First-principles data

When cubic K2SnCl6 in Fm-3m is calculated with MS2 (remark: doubtful), the hole mass (harmonic mean over directions) is 1.439 m_e.
We ran PBE on a sheet of As4Se3S3 (-1% uniaxial strain along a shortest lattice vector) (remark: doubtful) and found that its hole mass (harmonic mean over directions) is 0.962 m_e.